Calculated properties

Within r²SCAN, a CaNa₈(110) slab (#139) is found to have a vacuum work function of 2.80 eV. PtIr₃P₂ (#109) was studied in r²SCAN, where its incompressibility equals 284 GPa. Within r²SCAN+rVV10, Al4BiSb3 (I-42m) is found to have a modulus of rigidity of 31 GPa and an elastic modulus of 77 GPa. Al₆HfTcSi₁₆O₄₈ (#1) was studied in r²SCAN+rVV10 (remark: the magnetic order is undecided), where its net magnetization equals 0.04 Bohr magnetons per atom.